Task: estimate the r²SCAN + harmonic transition-state theory result for near-interface trivalent silicon (two Si back bonds, one O back bond), HfSiO4 on Si(001) (0.7 Å into the Si from interface 1, the upper (001) face of Si against HfSiO4, total charge +1, reaction: Si-H + H in a bond of the channel → bare Si + H2) (remark: one path at one site in one model; the reactants have a lower arrangement; only H's modes are counted; no tunnelling; the same calculation in HSE06 missed its lab check).
Answer: KIE (kH/kD) of the forward reaction at 125 °C 2.5 and KIE (kH/kD) of the forward reaction at 400 °C 1.8